{"formula": "magnesium-doped Cu₂O with a dopant concentration of 10^17.5 cm⁻³, grown at 1100 °C and anion share 0.8", "xc": "VASP (PBEsol with hybrid band edges)", "log10 of the compensating charge per cm³": 19.76}
{"formula": "Ru: the Ru(0001) surface with 1 N, 1 O, 1 Ru and 1 H added, structure 1d8caa", "xc": "DFT (r2SCAN)", "energy from the start [eV]": -1.51}
{"formula": "LuRe₂C₂", "sg": "Cmcm, No. 63", "xc": "DFT (r2SCAN)", "magnetic moment [μB/atom]": 0.00}
{"formula": "BeNiF₆", "sg": "R-3, No. 148", "xc": "r2SCAN+rVV10", "magnetic moment [μB/atom]": 0.00}
{"formula": "B1 lutetium nitride (100) surface", "xc": "DFT (r2SCAN)", "surface energy [J/m2]": 1.32}
{"formula": "half-Heusler ZrIrAs", "xc": "hybrid DFT (HSE06)", "calculated least direct gap [eV]": 1.13}
{"formula": "LiBiO3", "sg": "C2/m", "case": "(001) surface", "xc": "HSE06, with the vacuum from r2SCAN+rVV10", "ionisation energy by HSE06 [eV]": 7.98, "electron affinity by HSE06 at the most stable face [eV]": 5.55}
{"formula": "rock-salt tin arsenide (111) surface", "sg": "Fm-3m, No. 225", "xc": "DFT-PBE", "surface energy [J/m2]": 0.32}
{"formula": "ErNi₂Si₂ (103) surface", "sg": "I4/mmm, No. 139", "xc": "the study of adsorption in BEEF-vdW (on RPBE's structures)", "spread of the adsorption energy of N over BEEF-vdW's ensemble [eV]": 0.35}
{"formula": "Zn₂GaSe₃Br", "sg": "P1, No. 1", "xc": "DFT (LDA)", "volume [Å³/atom]": 23.2}
{"formula": "antiperovskite Tb₃AlC", "xc": "DFT (r2SCAN)", "remark": "4f moments left out", "magnetic moment [μB/atom]": 0.00}
{"formula": "Na3NO4", "sg": "P21", "xc": "DFT (r2SCAN)", "magnetic moment [μB/atom]": 0.00}